Mg2Cd3Se2Te3 (space group I-4m2), Bi substituting for Mg, 1 in 6 / TM / calculated widest gap near the Fermi level: 0.905 eV / calculated gap between filled and empty levels: 0.000 eV
Pt3Zr2S5Se5 (space group P3m1, no. 156), Se_i⁰ center, cell size N_atoms = 45 / r²SCAN+D3(BJ) / calculated widest gap near the Fermi level: 0.223 eV / calculated gap between filled and empty levels: 0.223 eV
TiFe3Bi3PbO12 (space group P1, no. 1) / hybrid DFT (HSE06) (remark: not the ground state) / calculated widest gap near the Fermi level: 2.849 eV / calculated gap between filled and empty levels: 2.849 eV / largest spin moment on one atom: 3.979 μB
Ga2MgSe2Te2 (space group P1, no. 1), Ca_Mg center, 1 of 5 replaced / hybrid DFT (HSE06) / calculated widest gap near the Fermi level: 2.455 eV / calculated gap between filled and empty levels: 2.455 eV
SnIn2S5 (space group P1, no. 1) / hybrid DFT (HSE06) / calculated widest gap near the Fermi level: 2.502 eV / calculated gap between filled and empty levels: 2.502 eV
zinc-blende aluminum phosphide (space group F-43m, no. 216), Te_Al center, x_Te = 6.25% / HISS / calculated widest gap near the Fermi level: 0.974 eV / calculated gap between filled and empty levels: 0.000 eV; vs measured: undoped AlP (F-43m): band gap 2.45 eV (300 K)
zinc-blende ZnS (space group F-43m), Be substituting for Zn, 1 in 16 / TASK / calculated widest gap near the Fermi level: 3.970 eV / calculated gap between filled and empty levels: 3.970 eV; vs measured: undoped ZnS (sphalerite, F-43m): band gap 3.6 eV
AlSCl, two-dimensional (2D) nanosheet / mBEEF / calculated widest gap near the Fermi level: 4.267 eV / calculated gap between filled and empty levels: 4.267 eV